DFT results

[r²SCAN on r²SCAN+rVV10 geometries] amorphous InGaZnO4 with 6.9 OH per nm², Ti atom (bonded to 4 Cl, and to O of the surface) of intact adsorbed TiCl4, coverage 0.86 per nm² (remark: one small patch, and a learned potential made the glass; the surface is metastable, as it has a lower form; a bond of the surface opens): Bader charge on Ti in the ground state = 2.07 e
[r²SCAN on r²SCAN+rVV10 geometries] amorphous SiO2 with 4.1 OH groups/nm², Si atom (in ClHSi; bonded to H and Cl, and to 2 O of the surface) of the adsorbed product of the step O-H* + O-SiHCl2* → (O)2SiHCl* + HCl (earlier: SiHCl3 binds at O-H and loses Cl as HCl), coverage 0.69 per nm² (remark: one small patch, and a learned potential made the glass; the surface is metastable, as it has a lower form; the product may have lower forms): Bader charge on Si in the ground state = 3.03 e, Bader atomic charge q(Si) in the core-hole final state, hole charge counted = 2.79 e, extra electrons in the adsorbate's Bader volumes with the core hole relative to the ground state (overestimate of charge transfer) = 0.41